Computed values

tetragonal Mg3Ni4Al in No. 123 by DFT-r2SCAN → electrons per atom (filled shells, Ni 3d) 9.1, band centre from the Fermi level (filled shells, Ni 3d) -1.82 eV, electrons per atom (filled shells, Al 3p) 2.6, band centre from the Fermi level (filled shells, Al 3p) -4.14 eV
monoclinic SrPb2MnCl8 in No. 10 by r²SCAN+U+rVV10 → electrons per atom (filled shells, Pb 6s) 2.0, band centre from the valence band top (filled shells, Pb 6s) -6.07 eV, electrons per atom (filled shells, Pb 6p) 1.2, electrons per atom (filled shells, Mn 3d) 5.2, band centre from the valence band top (filled shells, Mn 3d) -2.78 eV, electrons per atom (filled shells, Cl 3p) 5.6
hexagonal CaAu6Zn6 in No. 191 by DFT-r2SCAN → electrons per atom (filled shells, Au 5d) 9.8, band centre from the Fermi level (filled shells, Au 5d) -4.72 eV, electrons per atom (filled shells, Zn 3d) 10, band centre from the Fermi level (filled shells, Zn 3d) -7.73 eV
monoclinic Pd4CuAl in No. 12 by DFT-r2SCAN → electrons per atom (filled shells, Pd 4d) 9.4, band centre from the Fermi level (filled shells, Pd 4d) -2.85 eV, electrons per atom (filled shells, Cu 3d) 9.7, band centre from the Fermi level (filled shells, Cu 3d) -2.32 eV, electrons per atom (filled shells, Al 3p) 2.0, band centre from the Fermi level (filled shells, Al 3p) -4.29 eV
monoclinic Rb4ThMo4O16 in No. 15 by DFT-r2SCAN → electrons per atom (filled shells, Rb 4p) 6.0, band centre from the valence band top (filled shells, Rb 4p) -8.19 eV, electrons per atom (filled shells, Th 6d) 1.3, band centre from the valence band top (filled shells, Th 6d) -3.22 eV, electrons per atom (filled shells, Th 5f) 0.6, band centre from the valence band top (filled shells, Th 5f) -1.97 eV
orthorhombic Nb12InSb3 in No. 47 by DFT-r2SCAN → electrons per atom (filled shells, Nb 4d) 4.3, band centre from the Fermi level (filled shells, Nb 4d) -1.77 eV, electrons per atom (filled shells, In 5s) 1.0, band centre from the Fermi level (filled shells, In 5s) -6.42 eV, electrons per atom (filled shells, In 5p) 2.4, band centre from the Fermi level (filled shells, In 5p) -2.33 eV
triclinic RbAc(SO4)2 in No. 2 by DFT-r2SCAN → electrons per atom (filled shells, S 3p) 1.2, band centre from the valence band top (filled shells, S 3p) -5.84 eV, electrons per atom (filled shells, O 2p) 4.8, band centre from the valence band top (filled shells, O 2p) -2.55 eV
monoclinic Bi3SeS3 in No. 11 by r²SCAN+rVV10 → electrons per atom (filled shells, Bi 6s) 2.0, band centre from the Fermi level (filled shells, Bi 6s) -11.38 eV, electrons per atom (filled shells, Bi 6p) 2.3, electrons per atom (filled shells, Se 4p) 4.5, band centre from the Fermi level (filled shells, Se 4p) -3.85 eV, electrons per atom (filled shells, S 3p) 4.6
monoclinic K2SrThSe4 in No. 10 by r²SCAN+rVV10 → electrons per atom (filled shells, K 3p) 6.0, band centre from the valence band top (filled shells, K 3p) -12.93 eV, electrons per atom (filled shells, Th 6d) 2.3, electrons per atom (filled shells, Th 5f) 0.6, band centre from the valence band top (filled shells, Th 5f) -0.83 eV, electrons per atom (filled shells, Se 4p) 5.0
La2Co2Ge2N in C2/m by DFT-r2SCAN → electrons per atom (filled shells, Ge 4s) 1.4, band centre from the Fermi level (filled shells, Ge 4s) -8.84 eV, electrons per atom (filled shells, Ge 4p) 2.9, band centre from the Fermi level (filled shells, Ge 4p) -2.77 eV, electrons per atom (filled shells, N 2p) 4.0, band centre from the Fermi level (filled shells, N 2p) -4.58 eV
monoclinic PtAg2Au4 in No. 12 by DFT-r2SCAN → electrons per atom (filled shells, Pt 5d) 9.2, band centre from the Fermi level (filled shells, Pt 5d) -2.46 eV, electrons per atom (filled shells, Ag 4d) 9.9, band centre from the Fermi level (filled shells, Ag 4d) -4.46 eV, electrons per atom (filled shells, Au 5d) 9.8, band centre from the Fermi level (filled shells, Au 5d) -4.19 eV
Co2Pt in I41/amd by DFT-r2SCAN → electrons per atom (filled shells, Co 3d) 7.7, band centre from the Fermi level (filled shells, Co 3d) -2.80 eV, electrons per atom (filled shells, Pt 5d) 9.0, band centre from the Fermi level (filled shells, Pt 5d) -3.88 eV
La4Pd3Ge in Pmm2 by DFT-r2SCAN → electrons per atom (filled shells, Ge 4s) 1.4, band centre from the Fermi level (filled shells, Ge 4s) -8.15 eV, electrons per atom (filled shells, Ge 4p) 2.9, band centre from the Fermi level (filled shells, Ge 4p) -1.85 eV
rhombohedral Tl4Ce3MnSe8 in No. 166 by r²SCAN+rVV10 → electrons per atom (filled shells, Tl 6s) 1.9, band centre from the Fermi level (filled shells, Tl 6s) -4.74 eV, electrons per atom (filled shells, Tl 6p) 0.9, electrons per atom (filled shells, Ce 5d) 1.9, electrons per atom (filled shells, Ce 4f) 1.2, band centre from the Fermi level (filled shells, Ce 4f) -0.46 eV
orthorhombic YMnNi4 in No. 65 by DFT-r2SCAN → electrons per atom (filled shells, Y 4d) 2.3, band centre from the Fermi level (filled shells, Y 4d) -2.58 eV, electrons per atom (filled shells, Mn 3d) 5.7, band centre from the Fermi level (filled shells, Mn 3d) -2.71 eV, electrons per atom (filled shells, Ni 3d) 8.9, band centre from the Fermi level (filled shells, Ni 3d) -1.85 eV
monoclinic NiSnAs in No. 14 by DFT-r2SCAN → electrons per atom (filled shells, Ni 3d) 8.8, band centre from the Fermi level (filled shells, Ni 3d) -2.49 eV, electrons per atom (filled shells, Sn 5s) 1.6, band centre from the Fermi level (filled shells, Sn 5s) -7.09 eV, electrons per atom (filled shells, Sn 5p) 2.4, band centre from the Fermi level (filled shells, Sn 5p) -3.49 eV
Ra2MgB6O12 in R-3 by DFT-r2SCAN → electrons per atom (filled shells, B 2p) 1.1, band centre from the valence band top (filled shells, B 2p) -4.86 eV, electrons per atom (filled shells, O 2p) 5.0, band centre from the valence band top (filled shells, O 2p) -2.78 eV
orthorhombic CaMgIn4 in No. 71 by DFT-r2SCAN → electrons per atom (filled shells, In 5s) 1.2, band centre from the Fermi level (filled shells, In 5s) -5.85 eV, electrons per atom (filled shells, In 5p) 2.5, band centre from the Fermi level (filled shells, In 5p) -2.87 eV
monoclinic PtZnGa in No. 8 by DFT-r2SCAN → electrons per atom (filled shells, Ga 4p) 2.4, band centre from the Fermi level (filled shells, Ga 4p) -3.78 eV
hexagonal AmCu2 in No. 191 by DFT-r2SCAN → electrons per atom (filled shells, Am 6d) 2.2, band centre from the Fermi level (filled shells, Am 6d) -2.68 eV, electrons per atom (filled shells, Am 5f) 6.7, band centre from the Fermi level (filled shells, Am 5f) -0.57 eV, electrons per atom (filled shells, Cu 3d) 9.7, band centre from the Fermi level (filled shells, Cu 3d) -3.14 eV
monoclinic Ni3Bi2Te2 in No. 12 by r²SCAN+rVV10 → electrons per atom (filled shells, Te 5s) 1.9, band centre from the Fermi level (filled shells, Te 5s) -11.91 eV, electrons per atom (filled shells, Te 5p) 4.3, band centre from the Fermi level (filled shells, Te 5p) -3.70 eV
Ag8Cr3O12I2 in P63/m by DFT-r2SCAN → electrons per atom (filled shells, O 2p) 4.8, band centre from the valence band top (filled shells, O 2p) -3.67 eV
orthorhombic ordered Ga0.2Al0.8Sb in No. 44 by r²SCAN+rVV10 → electrons per atom (filled shells, Ga 4s) 1.1, band centre from the valence band top (filled shells, Ga 4s) -6.76 eV, electrons per atom (filled shells, Ga 4p) 2.0, electrons per atom (filled shells, Al 3p) 1.9, electrons per atom (filled shells, Sb 5s) 1.4, band centre from the valence band top (filled shells, Sb 5s) -9.50 eV
AgPbF6 in P-1 by DFT-r2SCAN → electrons per atom (filled shells, Ag 4d) 9.2, band centre from the valence band top (filled shells, Ag 4d) -2.21 eV, electrons per atom (filled shells, Pb 6s) 0.8, band centre from the valence band top (filled shells, Pb 6s) -7.45 eV, electrons per atom (filled shells, Pb 6p) 0.6, band centre from the valence band top (filled shells, Pb 6p) -4.14 eV